{"compound": "ZrCl₄", "space_group": "P2/c", "system": "uniaxial [100] strain of -2.4%", "method": "PET-MAD-S 1.6+D3(BJ) (machine-learned potential)", "elastic strain energy [meV/atom]": 0.868, "uniaxial normal stress (compression negative) [GPa]": -0.356}
{"compound": "Cr2O3", "space_group": "R-3c", "system": "+2% biaxial strain in the (10-10) plane, other dimensions held", "method": "MACE-MPA-0 (machine-learned potential)", "elastic strain energy [meV/atom]": 10.91, "mean biaxial stress (tension positive) [GPa]": 8.046}
{"compound": "BiSbSe₂Te", "system": "atomically thin sheet, +1.5% in-plane biaxial strain", "method": "PBEsol", "elastic strain energy [meV/atom]": 3.265, "mean normal membrane stress (tension positive) [N/m]": 1.164}
{"compound": "ordered InP₀.₂₅As₀.₅Sb₀.₂₅", "space_group": "Amm2", "system": "uniaxial [010] strain of -0.8%", "method": "GFN1-xTB (tight binding)", "elastic strain energy [meV/atom]": 0.177, "uniaxial normal stress (compression negative) [GPa]": -0.209}
{"compound": "SnSi₂", "space_group": "Imm2", "system": "shear strain of +3.38% between the [010] and [001] directions", "method": "GFN1-xTB (tight binding)", "elastic strain energy [meV/atom]": 3.330, "shear stress [GPa]": 1.258}
{"compound": "SC16 GaAs", "system": "(111) in-plane biaxial strain of -1.5%", "method": "LDA", "elastic strain energy [meV/atom]": 4.461, "mean biaxial stress (tension positive) [GPa]": -2.393}
{"compound": "ordered GaTe₀.₂₅Se₀.₇₅", "space_group": "P3m1", "system": "uniaxial [11̄00] strain of -2.25%", "method": "PET-OMAD-S+D3(BJ) (machine-learned potential)", "elastic strain energy [meV/atom]": 3.018, "uniaxial normal stress (compression negative) [GPa]": -1.845}
{"compound": "Zn₃SSeTe", "space_group": "P3m1", "system": "-1.5% biaxial strain parallel to (0001), zero out-of-plane strain", "method": "MACE-MPA-0 (machine-learned potential)", "elastic strain energy [meV/atom]": 4.200, "mean biaxial stress (tension positive) [GPa]": -1.899}